At the PBEsol+DMFT level, Ti2FeAuCo2Al2 (P-4m2) (under biaxial strain of +0.75% in the (001) plane) shows a largest screened d-shell local moment in the paramagnetic phase of 0.749 μ_B, a maximum short-time (τ = 0) d-shell moment of 1.691 μ_B and a quasiparticle mass enhancement factor m*/m_b of 1.943.

According to PBEsol+DMFT, D03 Fe3Si (under uniaxial strain of -1.5% in the [111] direction) has a largest screened d-shell local moment in the paramagnetic phase of 2.297 μ_B and a maximum short-time (τ = 0) d-shell moment of 2.576 μ_B.

According to PBEsol+DMFT, TiW3C2N2 (P3m1) (constrained to the CrW3C2N2 lattice) has a largest screened d-shell local moment in the paramagnetic phase of 0.179 μ_B, a maximum short-time (τ = 0) d-shell moment of 1.521 μ_B and a quasiparticle mass enhancement factor m*/m_b of 1.118.

At the PBEsol+DMFT level, CrNi6Sb (P4/mmm) (+1.6% uniaxial strain along [110]) shows a largest screened d-shell local moment in the paramagnetic phase of 2.578 μ_B and a maximum short-time (τ = 0) d-shell moment of 3.099 μ_B.